First-principles data

SrMg₂Pt (R3m, #160) by vdW-DF3-opt1 -> DOS within ~0.2 eV of E_F 0.538 states/eV per atom, average Fermi velocity 5.888 10⁵ m/s
SrCuSb (P63/mmc), (11-20) surface, 4.5 Å film by optPBE-vdW (remark: doubtful: it includes the strain energy of another functional's geometry) -> surface energy per unit area 0.79 J m-2